Computed values

CaZnAsBr (R3m, rhombohedral); MACE-MPA-0 (machine-learned potential) (remark: doubtful: it relaxed to a cell whose proportions differ from the given one's by over 8%); volume per atom 34.4 Å³/atom
Hf4NbTa5Si6 (P3, trigonal); PET-OMAD-S (machine-learned potential); shear modulus (VRH average) 77.22 GPa; Young's modulus (Voigt–Reuss–Hill average) 201.2 GPa; elastic tensor component C11 301.6 GPa; elastic tensor component C12 141.1 GPa; elastic tensor component C13 79.58 GPa; elastic tensor component C33 325.9 GPa
CaAgNiP2 (I-4m2, tetragonal); r2SCAN meta-GGA; N(E) within ~0.2 eV of E_F 0.251 states/eV per atom
PbCdSe2 (P3m1, trigonal); DFT (PBE); hole effective mass (harmonic mean over directions) 0.650 m_0
InGa3O6 (R3), on the lattice of InAl3O6; DFT (PBE); mean nearest-neighbour distance 1.912 Å; ⟨d_NN⟩ (Ga site, 6-fold coordination) 1.969 Å
W2TiMoSe8 (Pmm2, orthorhombic), 1.5 GPa; r2SCAN+D3(BJ); volume per atom 20.2 Å³/atom
Ga2PAs (Pm), +2.4% biaxial strain in the (010) plane; DFT (PBE); energy difference ΔE with respect to the unstrained lattice 11.96 meV/atom; avg. in-plane stress (+ = tension) 3.437 GPa
PtCuAl4 (P4/mmm, tetragonal); r2SCAN meta-GGA (remark: doubtful: it includes the strain energy of another functional's geometry); formation energy per atom -0.37 eV/atom
ZrTa5C6 (P-3m1, trigonal), ε_[11-20] = +1%, uniaxial; r2SCAN meta-GGA; average transverse strain -0.231 %
Ga3As2Sb (Cm, monoclinic); DFT (PBE); d_min(Ga–first shell) 2.477 Å; longest Ga–X distance (X = first-shell neighbor) 2.663 Å
CsBiF6 (cesium hexafluorobismuthate) (R-3, rhombohedral), (0001)-plane biaxial strain: -0.5%; HSE06@PBE; calculated min. direct gap 5.072 eV
Hf2C (R-3m); DFT (PBEsol); N(E) within ~0.2 eV of E_F 0.529 states/eV per atom; ⟨v_F⟩ 3.915 10⁵ m/s